First-principles data

When clean Si0.5Ge0.5(100)-p(2×2) with asymmetric dimers after uptake of 13.1 O/nm² (1.23 nm^2 surface supercell) is calculated with rev-vdW-DF2//r²SCAN+rVV10 (remark: a rebuilt layer, which a real surface needn't reach; one random arrangement of the alloy; r2SCAN+rVV10 missed its lab check on level shifts), the shift of the vacuum level from the unmodified surface (against the potential deep in the slab) is -0.46 eV.
We ran r²SCAN on HSE06 geometries on chromium on the silicon site (CrSi) in sinoite (Si2N2O) (charge -1, spin 3/2, about C1 symmetry, nucleus: O with 1 Si at 1.59 Å and 1 Cr at 1.84 Å, 1.84 Å from the atom with the most spin) (remark: in a test radical the isotropic part was over 25% off the all-electron value) and found that its isotropic ¹⁷O hyperfine coupling a is -2.95 MHz and its axial ¹⁷O hyperfine coupling b (A∥ = a + 2b) is -2.93 MHz.
We ran r²SCAN-D4//ωB97X-D3(BJ) on the insertion channel of the gas-phase SiHCl + WF6 reaction leading to W(SiHClF)F5 (remark: the same calculation in ωB97M-V missed its lab check on activation energies) and found that its activation enthalpy at 298 K (from separated reactants, singlet path) is 11.7 kJ/mol.
When interstitial B at the Σ9 (221)[1-10] symmetric tilt grain boundary in CsCl-type NiAl (one B atom per 0.25 nm² of boundary, pulled along its normal at 0 K with the lateral lattice held, 56-site bicrystal 4.0 Å across at its narrowest with boundaries 14 Å apart, strain counted from the clean bicrystal's length, tension positive) is calculated with RPBE (remark: a lower structure of the boundary may exist; a rearranged structure's, as it has already given way in part), the normal stress (at 18% strain) is 13.3 GPa, the normal stress (at 21% strain) is 15.0 GPa, the normal stress (at 24% strain) is 16.2 GPa, the normal stress (at 24.75% strain) is 14.9 GPa and the normal stress (at 25.5% strain) is 14.8 GPa.
We ran PBE0-D3(BJ)//ωB97X-D3(BJ) on the reactant complex of the gas-phase ligand exchange Mo((CH3)3CN)2(N(CH3)2)2 + SiH2Cl2 → Mo((CH3)3CN)2(N(CH3)2)Cl + SiH2ClN(CH3)2 (spin multiplicity 1) (remark: not checked against measurements) and found that its enthalpy at 298 K relative to the separated reactants is -34.2 kJ/mol.
When an O atom (bonded to 1 Ga and 2 Zn; 3.52 Å from the defect) at interstitial H (charge -1; as a hydroxyl; nearest metals Ga at 2.4 Å, Zn at 2.7 Å, Ga at 2.8 Å, Ga at 3.0 Å and Ga at 3.0 Å) in amorphous Ga-Zn oxide (Ga:Zn = 2:1) is calculated with r2SCAN (remark: not checked against measurements; a learned potential made the glass; metals trap two of the electrons; without the cell's charged background, about 0.2 eV higher per unit of positive charge; with the core hole its sign may differ), the initial-state O 1s binding-energy shift (relative to its element's mean in the defect-free film) is -0.43 eV and the initial-state O 1s binding-energy shift (relative to the same atom without the defect) is -0.04 eV.
We ran DD-r²SCAN on S on As's site next to a vacancy of As in zinc-blende GaAs [F-43m] (net spin 1 μB at charge +1 and 0 μB at charge 0) (remark: one charge is never the lowest (negative U)) and found that its mass-weighted displacement ΔQ between the charge states (+1/0) is 10.60 amu^½ Å and its largest displacement of an atom between the charge states (+1/0) is 0.87 Å.
We ran PBEsol on the band of the antisymmetric Hf-O stretch of O bonded to three Hf (mixed with the Hf-O stretch of O bonded to two Hf; the 3rd highest in wavenumber of 3 such; one mode per cell) at the reacting site after the step O-H* + (O)2HfCl2* → (O)3HfCl* + HCl (earlier: HfCl4 binds at O-H and loses Cl as HCl, then the grafted group loses Cl as HCl to another O-H; one surface proton had also moved) on hydroxylated monoclinic HfO2(001), with 7.6 bridging OH per nm² (1.1 nm² cell) (remark: not checked against measurements; the product may have lower forms) and found that its infrared intensity (per cell, field normal to the surface) is 1.1 km/mol.
When zb-AlN:Be,Ti with Be on 4.17% and Ti on 4.17% of cation sites (zero pressure, one Al44Be2Ti2N48 SQS) is calculated with r²SCAN+rVV10, the volume per cation site is 20.75 Å³.
When Zn on Ga's site next to a vacancy of N in wurtzite GaN [P63mc] (charge 0, atom: Zn with 3 N at 1.97 Å, part of the defect) is calculated with r2SCAN (remark: the vacancy's electrons may be shared out unevenly), the Bader charge of Zn (ground state) is 0.97 e.
We ran r²SCAN+rVV10 on an F atom (in F2S; bonded to S; F-S 1.57 Å) of reacted SF6 (split into F2S (on N) and 4 × F (on Si)) on bare (0001) β-Si3N4 (coverage = 0.67/nm2) (remark: the surface is metastable, as it has a lower form; other products may be lower) and found that its height above the adsorbate-free surface's top heavy atom is 1.6 Å.
We ran PBEsol on non-crystalline Ta72Ti18N10 (melted and then quenched) (remark: a learned potential made the glass) and found that its density is 14.1 g/cm³.
We ran PBEsol (partly with r²SCAN force constants) + T-matrix and Boltzmann transport on strontium on the gallium site (SrGa) in GaInZnO4 [R3m] (ordered structure, charge state -1, phonon-carrier scattering neglected, defect concentration 1×10²⁰ cm⁻³, directionally averaged) (remark: the same calculation in r2SCAN missed its lab check on dopants that give free carriers; the real, disordered material conducts heat much less well) and found that its lattice thermal conductivity at 300 K (with only the defect's mass change) is 22.6 W/(m K).
When an In atom (bonded to 6 O; 2.62 Å from the defect) at an O vacancy (charge 0; the missing O was bonded to 2 In, 1 Ga and 1 Zn; nearest metals Zn at 1.6 Å, Ga at 1.7 Å, In at 2.4 Å, In at 2.6 Å and In at 3.5 Å) in a-InGaZnO (In:Ga:Zn = 2:3:1) is calculated with LAK on r²SCAN geometries (remark: such values missed their lab check, which had only other elements; a learned potential made the glass), the quadrupole coupling C_Q of ¹¹⁵In is 174 MHz.
We ran HSE06 ΔSCF on r²SCAN geometries on a complex of silicon on the yttrium site and aluminum on the yttrium site (SiY–AlY) in cubic Y2O3 [Ia-3] (charge -1, on the Y site with 6 O at 2.28 Å and the Y site with 6 O at 2.25 to 2.33 Å, atom: Si with 3 O at 1.73 to 1.81 Å, part of the defect) (remark: such values missed their lab check; the frozen core may make Si's shifts 10 to 20% too large) and found that its core-level Si 2p binding-energy shift (relative to Si on Y's site at charge +1) is -2.36 eV.
We ran r2SCAN on an In atom (bonded to 6 O; 3.65 Å from the defect) at an O vacancy with one H 3.4 Å away (charge -1; as H on metal; the missing O was bonded to 3 In and 1 Zn; the metals nearest to the vacant site are Ga at 1.6 Å, In at 1.7 Å, In at 2.4 Å, Zn at 3.0 Å and In at 3.6 Å) in a-InGaZnO (In:Ga:Zn = 2:1:1) (remark: not checked against measurements; a learned potential made the glass; metals trap two of the electrons, and in HSE06 such forms are almost never as stable as charge +1; without the cell's charged background, about 0.2 eV higher per unit of positive charge; with the core hole its sign may differ) and found that its initial-state In 1s binding-energy shift (relative to its element's mean in the defect-free film) is 0.51 eV and its initial-state In 1s binding-energy shift (relative to the same atom without the defect) is 0.17 eV.
When an O atom (neighbours Ga at 1.83 Å (which has 4 O), Zn at 1.97 Å (4 O), In at 2.05 Å (5 O), Zn at 2.42 Å (6 O)) in a-InGaZnO (In:Ga:Zn = 3:1:2) (no defects, quench #6, broadening = 1 eV, energy calibrated to expt. ZnO peak) is calculated with r²SCAN with half a core hole (remark: such values missed their lab check; a learned potential made the glass), the onset of the O K-edge absorption (where the cross-section reaches 0.25 Mb) is 532.01 eV, the centroid of the O K-edge absorption (over 528 to 548 eV) is 539.01 eV, the peak energy of the O K-edge absorption (1st of 2 peaks) is 535.5 eV and the peak energy of the O K-edge absorption (2nd of 2 peaks) is 540.8 eV.
We ran PBEsol on one adsorbed hafnium atom at a step with a triangular microfacet (B type) on the (0001) surface of ruthenium (remark: the same calculation in r2SCAN+rVV10 missed its lab check on metal adatoms) and found that its adsorption energy at the step's foot, from the free atom (negative if bound) is -8.415 eV.
We ran rev-vdW-DF2//r²SCAN+rVV10 on the etch step (*O)3SiF + CF2(g) → (*O)2SiF-CF2-*O (CF2 inserting into the Si-O back bond) on amorphous SiO2 slab terminated with OH at an areal density of 4.1 nm⁻² (initial-state d(Si–F) = 1.58 Å, d(Si–O) = 1.60, 1.61, 1.63 Å, broken bond 1.60 Å, 1.45 nm² surface cell) (remark: r2SCAN+rVV10 missed its lab check on barriers; one patch of a glass that a learned potential made; one site of one small amorphous model; the reference surface relaxed to a lower form; the surface is metastable, as it has a lower form) and found that its activation barrier (from the adsorbed state) is 0.50 eV, its transition-state energy (relative to the separated reactants) is 0.36 eV, its reverse barrier is 0.81 eV and its overall barrier (largest rise from any state to a later one) is 0.50 eV.
When manganese diffusion by exchange with a vacancy in AlTi2N [P6_3/mmc] (replacing aluminum, with an aluminum-site vacancy as its partner) is calculated with PBEsol on r²SCAN geometries (remark: not checked against measurements; activation energies built on it missed their lab check), the migration barrier (within the (001) plane) is 0.78 eV and the top of the highest hop in which the guest moves (above the lowest guest-vacancy pair) is 0.71 eV.
When an In atom (neighbours O at 2.09, 2.12, 2.15, 2.24, 2.28 and 2.30 Å; nearest metal Ga at 3.01 Å) in amorphous In-Ga-Zn oxide (In:Ga:Zn = 3:2:1) (defect-free, quenched sample 4) is calculated with r2SCAN (remark: not checked against measurements; a learned potential made the glass), the initial-state In 1s binding-energy shift (relative to its element's mean in the defect-free film) is -0.19 eV.
When a Si•(O₂Si) dangling bond near the Si(110)/SiO2 boundary (1.4 Å into the amorphous SiO2 from interface 1, total charge 0, reaction: Si• + H2 → Si-H + H) is calculated with HISS (remark: one path at one site in one model; the same calculation in HSE06 missed its lab check), the reaction energy from separated reactants to separated products is 0.63 eV.
When an O atom (bonded to 1 Ga and 2 Zn; 2.79 Å from the defect) at an O vacancy holding one H (charge -1; as H on metal; the missing O was bonded to 3 Ga; nearest metals Ga at 1.6 Å, Ga at 2.1 Å, Ga at 2.2 Å, Zn at 3.2 Å and Ga at 3.6 Å) in amorphous oxide of Ga and Zn in the atomic ratio 5:1 is calculated with LAK on r²SCAN geometries (remark: such values missed their lab check; a learned potential made the glass; metals trap two of the electrons), the quadrupole coupling C_Q of ¹⁷O is 4.55 MHz.
When one H2O molecule in glassy Al2SiO5 (at one cell's bottleneck, in a ring of 5 Al, 3 Si and 8 O atoms, centred 1.45 Å from the nearest atom of the undisturbed glass, closest contact H to O 1.65 Å) is calculated with transition-state theory on r²SCAN+rVV10 (remark: not checked against measurements; a learned potential made the glass; bonds of the glass change; may hold only below about 10^-7 Pa; for the intact gas, which may also react with the glass; one of the path's saddles is unconfirmed, so the barrier may be too low; a lower path may be missing; uncertain by an order of magnitude or more; a real film may be far more permeable), the log10 of the permeability in mol/(m s Pa) (that cell's, dilute gas, 25 °C) is -31.2.
We ran rev-vdW-DF2 on an ordered monolayer of the amine C12H27N (R-NH2 → RNH2*, R = dodecyl) on bare AlN(10-10) (3.24 molecules per nm², 1 per cell) (remark: protons moved, so the layer isn't quite the equation's product) and found that its number of gauche bonds in the tails is 0 per cell, its mean number of bonds to the surface is 1 per molecule and its bond length from the molecule's N to the surface's Al is 1.84 Å.
We ran r²SCAN with a full core hole on an O atom (neighbours Ga at 1.91 Å (which has 3 O), Zn at 2.11 Å (4 O), In at 2.12 Å (5 O), In at 2.31 Å (6 O); 2.36 Å from the defect) at an O vacancy (charge 0; the missing O was bonded to 1 In, 1 Ga and 1 Zn; nearest metals Ga at 1.4 Å, In at 1.8 Å, Zn at 2.4 Å, Zn at 3.2 Å and Zn at 3.3 Å) in amorphous In-Ga-Zn oxide (In:Ga:Zn = 1:1:2) (remark: such values missed their lab check; a learned potential made the glass) and found that its shift of the onset of the O K-edge absorption (relative to the same atom without the defect) is -0.06 eV and its shift of the centroid of the O K-edge absorption (relative to the same atom without the defect) is 0.13 eV.
When Be on Si's site next to Sc on Si's site in 4H-SiC [P63mc] (4H polytype, charge 0, spin 1/2, on the quasi-cubic site of Si and the quasi-cubic site of Si, about C1 symmetry, nucleus: Sc with 5 C at 2.12 to 2.91 Å, part of the defect, 3.79 Å from the atom with the most spin) is calculated with r²SCAN on HSE06 geometries, the net spin on the atom (in its Voronoi cell) is 0.028 electrons.
We ran harmonic transition-state theory on RPBE//rev-vdW-DF2 on TaF5(ads) → TaF4(ads) + F(ads) on Al-terminated Al3Ta(110), CH3CH(CH2)CH3-precovered at 3.6 nm⁻² (cell cross-section 1.4 nm^2) (remark: the layer rearranges into a higher form than its reference, and a lower one may exist; an adsorbed state may be short-lived; may be too fast, as any rise to the separated fragments isn't counted; the reactant is unbound in this method, so this means little) and found that its log10 of the forward rate constant in s⁻¹ (200 °C) is 11.6, its log10 of the forward rate constant in s⁻¹ (300 °C) is 11.8 and its log10 of the forward rate constant in s⁻¹ (400 °C) is 12.0.
When gaseous AlMe(AsH3) (name: (arsine)(methyl)aluminium) is calculated with binary-encounter-Bethe (BEB) theory on Hartree-Fock orbitals with an ωB97M-V threshold (remark: this method missed its lab check), the peak total electron-impact ionization cross section is 12.6 Å².
We ran r²SCAN+rVV10 with HSE06 band edges on tin on the arsenic site (SnAs) in ordered AlSb0.5As0.5 [P-4m2] (atomically ordered alloy, each species in equilibrium with its pure elemental phase) (remark: not checked against measurements) and found that its formation energy with Fermi level in mid gap is 2.08 eV and its most stable charge with Fermi level in mid gap is -1 e.
We ran DD-r²SCAN on a complex of a missing oxygen atom and carbon on the oxygen site (VO–CO) in monoclinic Ga2O3 (on O bonded to 3 Ga at 1.91 Å on average and O bonded to 4 Ga at 2.01 Å on average, magnetization 1 μB per cell at charge +1 and 0 μB per cell at charge 0, not the lowest-energy form at charge +1) (remark: one charge is never the lowest (negative U)) and found that its mass-weighted displacement ΔQ between the charge states (+1/0) is 3.05 amu^½ Å and its largest displacement of an atom between the charge states (+1/0) is 0.20 Å.
When the reaction Rh(Me-amd)(CO)2* + O* → Rh(Me-amd)(CO)* + CO2* on Rh(111) (Me-amd: N,N'-dimethylacetamidinate) is calculated with harmonic transition-state theory on rev-vdW-DF2 (remark: this method missed its lab check on barriers; a ligand is bound by another atom than usual; the saddle is only one stage's, and another may be higher; DFT didn't follow the whole path), the log10 of the forward rate constant in s⁻¹ (200 °C, per site at unit coverages) is -3.4, the log10 of the forward rate constant in s⁻¹ (300 °C, per site at unit coverages) is -0.4 and the log10 of the forward rate constant in s⁻¹ (400 °C, per site at unit coverages) is 1.7.